Calculated properties

According to DFT (PBEsol), adsorbed atomic H on the (110) surface of NiAl (Pm-3m) (unreconstructed, with the step along [1-11], on the vicinal (5 4 -1) surface with terraces 10.5 Å wide, one H per 9.9 Å of step) (remark: the same calculation in r2SCAN+rVV10 missed its lab check; the binding is too near zero to tell its sign) has a step binding energy (most stable step site vs. most stable terrace site, positive if the step is favored) of 0.05 eV, a change in step energy per unit length on moving H from the terrace to the step of -5 meV/Å, a log₁₀ of the step/terrace Boltzmann population ratio per site at 25 °C (lowest-energy site of each, dilute limit) of 0.8, a log₁₀ of the step/terrace Boltzmann population ratio per site at 200 °C (lowest-energy site of each, dilute limit) of 0.5 and a log₁₀ of the step/terrace Boltzmann population ratio per site at 400 °C (lowest-energy site of each, dilute limit) of 0.3.

According to RPBE on rescaled PBEsol geometries, the W impurity on the (0001) surface of Ru (elemental ruthenium) (P63/mmc) (stepped (01-19), unreconstructed, step type: A (close-packed, square microfacet), step sequence: alternating A/B, avg. terrace width: 10.5 Å, W line density: 1 per 8.1 Å of step) (remark: the same calculation in r2SCAN+rVV10 missed its lab check) has a step binding energy (most stable step site vs. most stable terrace site, positive if the step is favored) of 0.26 eV, a change in step energy per unit length on moving W from the terrace to the step of -32 meV/Å, a log₁₀ of the step/terrace Boltzmann population ratio per site at 25 °C (lowest-energy site of each, dilute limit) of 4.4, a log₁₀ of the step/terrace Boltzmann population ratio per site at 200 °C (lowest-energy site of each, dilute limit) of 2.7 and a log₁₀ of the step/terrace Boltzmann population ratio per site at 400 °C (lowest-energy site of each, dilute limit) of 1.9.

At the DFT (PBEsol) level, the Ge impurity on the (100) surface of Cu (copper) (Fm-3m) (unreconstructed vicinal (9 -1 1) surface, steps along [011], terrace width 11.4 Å, one Ge atom per 7.6 Å of step length) (remark: the same calculation in r2SCAN+rVV10 missed its lab check) shows a step binding energy (most stable step site vs. most stable terrace site, positive if the step is favored) of 0.17 eV, a change in step energy per unit length on moving Ge from the terrace to the step of -23 meV/Å, a log₁₀ of the step/terrace Boltzmann population ratio per site at 25 °C (lowest-energy site of each, dilute limit) of 2.9, a log₁₀ of the step/terrace Boltzmann population ratio per site at 200 °C (lowest-energy site of each, dilute limit) of 1.8 and a log₁₀ of the step/terrace Boltzmann population ratio per site at 400 °C (lowest-energy site of each, dilute limit) of 1.3.

According to DFT (PBEsol), the Sn impurity on the (111) surface of Ir (iridium) (Fm-3m) (close-packed B step (triangular riser) of the non-reconstructed (332) vicinal face, 12.5 Å terrace width, Sn line density 1 per 8.1 Å of step) (remark: the same calculation in r2SCAN+rVV10 missed its lab check) has a step binding energy (most stable step site vs. most stable terrace site, positive if the step is favored) of 0.82 eV, a change in step energy per unit length on moving Sn from the terrace to the step of -101 meV/Å, a log₁₀ of the step/terrace Boltzmann population ratio per site at 25 °C (lowest-energy site of each, dilute limit) of 13.9, a log₁₀ of the step/terrace Boltzmann population ratio per site at 200 °C (lowest-energy site of each, dilute limit) of 8.7 and a log₁₀ of the step/terrace Boltzmann population ratio per site at 400 °C (lowest-energy site of each, dilute limit) of 6.1.

According to DFT (PBEsol), atomic O_ads on the (111) face of Co (cobalt metal) (Fm-3m) (close-packed B step (triangular riser) of the non-reconstructed (332) vicinal face, 11.3 Å terrace width, O line density 1 per 7.3 Å of step) (remark: the same calculation in r2SCAN+rVV10 missed its lab check) has a step binding energy (most stable step site vs. most stable terrace site, positive if the step is favored) of 0.23 eV, a change in step energy per unit length on moving O from the terrace to the step of -31 meV/Å, a log₁₀ of the step/terrace Boltzmann population ratio per site at 25 °C (lowest-energy site of each, dilute limit) of 3.8, a log₁₀ of the step/terrace Boltzmann population ratio per site at 200 °C (lowest-energy site of each, dilute limit) of 2.4 and a log₁₀ of the step/terrace Boltzmann population ratio per site at 400 °C (lowest-energy site of each, dilute limit) of 1.7.